Within PBEsol, Ni3Cu3Sn2 (Pm) (-1.5% biaxial strain in the (001) plane) is found to have a mean density of states in a window of roughly ±0.2 eV centred on E_F of 0.499 states/eV per atom.
Within SevenNet-0 (machine-learned potential), NiAgRu2 (P4mm) is found to have an atomic volume of 14.1 A^3/atom.
Ti8Al4CN3 (P-3m1) ((0001) biaxial strain, ε = +2%) was studied in CHGNet 0.3.0 (machine-learned potential), where its strain energy per atom equals 5.919 meV/atom and its avg. in-plane stress (+ = tension) equals 3.561 GPa.
Within PBEsol, GaAl3As4 (Cm) is found to have a calculated band-gap energy of 1.32 eV. In experiments on Ga0.25Al0.75As (alloy, F-43m), the band gap is 2.0 eV (300 K, indirect, Schottky barrier photoresponse).